First-principles data

Al<sub>3</sub>Cu<sub>7</sub> [C2/m], (510) facet, slab: large by learned potential, on a structure that it relaxed and DFT didn't → sulfur adsorption energy predicted by a machine-learning interatomic potential on a structure optimised by the potential rather than by DFT -1.46 eV
V<sub>2</sub>Y<sub>2</sub>O<sub>7</sub> [Fd-3m], (111) facet, slab: large by learned potential, on a structure that it relaxed and DFT didn't → sulfur adsorption energy predicted by a machine-learning interatomic potential on a structure optimised by the potential rather than by DFT 0.28 eV